Calculated properties

When monoclinic Ba₃ScMo₂O₉ (space group Cm) is calculated with r2SCAN+U, the C11 is 276 GPa, the C12 is 91.2 GPa, the C13 is 98.5 GPa, the C22 is 292 GPa, the C23 is 93.4 GPa and the C33 is 280 GPa.
When orthorhombic K₄U₃O₁₀ (space group Cmmm) is calculated with r2SCAN+U, the spin contribution to the total magnetic moment with SOC is 0.94 μB per formula unit.
We ran r²SCAN on tetragonal CuAu₉In₂ (space group P4/mmm) and found that its mean imaginary dielectric constant ε₂ due to interband transitions at wavelengths of 800 to 2500 nm is 18.
We ran r²SCAN on ScZr4Zn (space group P4/mmm) and found that its width of the hyperbolic region is 0.00 eV and its mean imaginary dielectric constant ε₂ due to interband transitions at wavelengths of 800 to 2500 nm is 38.
When tetragonal VWCr (space group I4mm) is calculated with r²SCAN, the volume is 13.4 Å³/atom.
When C13H12Cl2N4OS (space group P-1) is calculated with r2SCAN+rVV10, the enthalpy of formation is -0.05 eV atom⁻¹.
When tetragonal Ca₂CuNSe (space group P4/mmm) is calculated with r²SCAN, the band-gap shift per unit pressure is -9.4 meV/GPa, the computed hydrostatic deformation potential of the gap (dE_g/dlnV) is 0.74 eV, the computed direct band gap deformation potential ∂E_g,dir/∂ln V is 1.61 eV and the incompressibility K is 79.3 GPa.
When trigonal NaTlWCl₆ (space group P3̄1c) is calculated with r2SCAN+U+rVV10, the spacing between the uppermost valence band and the next one of like spin is 0.10 eV.
We ran r²SCAN on trigonal Ta₃MnGa₂C₂ (space group P3m1) and found that its Fermi-level density of states is 0.35 per eV per atom.
When Tb3Ag3Ga8 (space group Immm) is calculated with r²SCAN, the 4p-projected electron count per Ga site in the occupied bands is 2.3 and the gallium 4p band centre (filled states only, Fermi level at zero) is -3.74 eV.
When monoclinic CuRhF₅ (space group C2/c) is calculated with r2SCAN+rVV10 shifted to the HSE06 gap, the RI (long-wavelength limit) is 1.72, the electronic contribution to the dielectric constant is 2.95, the 589 nm refractive index is 1.75, the zero-frequency electronic birefringence Δn(0) is 0.203, the 589 nm birefringence is 0.234 and the reciprocal dispersive power is 24.
We ran r²SCAN on NiRhBi2 (space group P-3m1) and found that its enthalpy of formation is -0.08 eV atom⁻¹.
We ran r²SCAN on tetragonal LaYNi₂B₂N₂ (space group P4mm) and found that its 5d-projected electron count per La site in the occupied bands is 1.7, its lanthanum 5d band centre (filled states only, Fermi level at zero) is -3.73 eV, its 4f-projected electron count per La site in the occupied bands is 0.2, its lanthanum 4f band centre (filled states only, Fermi level at zero) is -2.97 eV, its 4d-projected electron count per Y site in the occupied bands is 1.6 and its yttrium 4d band centre (filled states only, Fermi level at zero) is -3.55 eV.
We ran r²SCAN on tetragonal Ni₂Pt₂GeSi (space group P4mm) (remark: metallic, and in good metals electrons carry most of the heat) and found that its electronic contribution to the thermal conductivity at room temperature (Wiedemann–Franz law) is 69 W/m-K, its K/G is 3.37, its speed of sound (longitudinal) is 4.83 km s⁻¹, its transverse elastic wave velocity v_t is 2.23 km s⁻¹, its Debye sound velocity v_D is 2.51 km s⁻¹, its Debye temperature (Θ_D) is 317 K and its glass limit of κ_lat is 0.93 W/m-K.
We ran r2SCAN+rVV10 on triclinic AgAu₂F₈ (space group P1̄) and found that its enthalpy of formation is -1.24 eV atom⁻¹.
When triclinic NiIrSe₆ (space group P1̄) is calculated with r²SCAN, the n-type DOS effective mass is 2.1 mₑ, the N_c at room temperature is 7.9e+19 cm^-3, the energy separation to the next conduction band of the same spin is 0.61 eV, the effective mass (holes) is 1.6 mₑ, the valence-band density-of-states effective mass is 2.8 mₑ and the effective density of states in the valence band at room temperature is 1.2e+20 cm^-3.
When tetragonal CrCo₂InC (space group P4/mmm) is calculated with r²SCAN, the magnetic moment at the Cr site is 1.94 Bohr magnetons, the magnetic moment at the Co site is 0.99 Bohr magnetons, the magnetic moment at the In site is -0.07 Bohr magnetons and the magnetic moment at the C site is -0.13 Bohr magnetons.
When monoclinic Am₂O₂At (space group C2/m) is calculated with r²SCAN, the computed energy band gap is 0.00 eV.
We ran r²SCAN on cubic Ba₂PtInO₆ (space group Fm3̄m) and found that its highest ν_NQR(O) is 2.65 MHz.
We ran r²SCAN on hexagonal TiWNi₆ (space group P6̄m2) and found that its reflectivity at 450 nm is 65 %, its reflectivity at 550 nm is 66 %, its reflectivity at 633 nm is 64 % and its reflectivity at 650 nm is 64 %.
When orthorhombic La₃IrAu (space group Pnma) is calculated with r²SCAN, the volume is 29.7 Å³/atom.
When tetragonal Ti₆CN₂ (space group P4₂/mnm) is calculated with r²SCAN, the rigidity modulus is 131 GPa, the Young's modulus of elasticity is 324 GPa, the Poisson coefficient is 0.24, the density ρ is 4.82 g/cm³, the incompressibility K is 209 GPa and the universal anisotropy index (5G_V/G_R + K_V/K_R − 6) is 0.31.
We ran r²SCAN on γ-ZrH and found that its bulk modulus K is 120 GPa.
We ran r2SCAN+rVV10 on tetragonal KBiSnCl₆ (space group P4₂nm) and found that its principal EFG component V_zz at the K site is 0.39 ×10²¹ V/m², its η of the EFG at K is 0.71, its size of the K NMR quadrupolar coupling C_Q is 0.572 MHz, its highest ν_NQR(K) is 0.309 MHz, its principal EFG component V_zz at the Bi site is 6.10 ×10²¹ V/m² and its η of the EFG at Bi is 0.31.
We ran r²SCAN on orthorhombic Zr₃RuIr₂ (space group Cmmm) and found that its Fermi-level density of states is 0.67 per eV per atom.
We ran r2SCAN+rVV10 on Ag2GeTe3 (space group Imm2) and found that its tellurium 5s band centre (filled states only, Fermi level at zero) is -11.46 eV, its 5p-projected electron count per Te site in the occupied bands is 4.4 and its tellurium 5p band centre (filled states only, Fermi level at zero) is -2.90 eV.
When monoclinic Na₂TlNpBr₈ (space group P2/m) is calculated with r2SCAN+rVV10, the Np spin moment magnitude (with SOC) is 2.82 Bohr magnetons.
When rhombohedral LiSr₃NbO₆ (space group R3̄c) is calculated with r²SCAN, the size of the Sr NMR quadrupolar coupling C_Q is 31.0 MHz, the highest ν_NQR(Sr) is 4.91 MHz, the principal EFG component V_zz at the Nb site is -0.94 ×10²¹ V/m², the η of the EFG at Nb is 0.00, the size of the Nb NMR quadrupolar coupling C_Q is 7.28 MHz and the highest ν_NQR(Nb) is 1.21 MHz.
When tetragonal Rh₅Zn₂SiB₂ (space group P4/mbm) is calculated with r²SCAN, the 4d-projected local density of states at the Fermi level per eV per rhodium atom is 0.30, the 3d-projected local density of states at the Fermi level per eV per zinc atom is 0.005, the 3p-projected local density of states at the Fermi level per eV per silicon atom is 0.094 and the 2p-projected local density of states at the Fermi level per eV per boron atom is 0.073.
We ran r²SCAN on triclinic Re₂P₅ (space group P1̄) and found that its VB1–VB2 splitting is 0.25 eV.
We ran r2SCAN+U on SrLaCoFeO6 (space group Cm) and found that its size of the La NMR quadrupolar coupling C_Q is 18.3 MHz, its highest ν_NQR(La) is 3.59 MHz, its principal EFG component V_zz at the Co site is 11.8 ×10²¹ V/m², its η of the EFG at Co is 0.25, its size of the Co NMR quadrupolar coupling C_Q is 120 MHz and its highest ν_NQR(Co) is 25.5 MHz.
When tetragonal AgCd₂GaO₄ (space group I4̄2m) is calculated with r²SCAN, the interband transition threshold is 0.31 eV, the opaque-surface solar absorptance α_sol is 85 %, the light transmittance τ_v of a 10 nm layer is 81 %, the width of the hyperbolic region is 0.00 eV and the mean imaginary dielectric constant ε₂ due to interband transitions at wavelengths of 800 to 2500 nm is 1.8.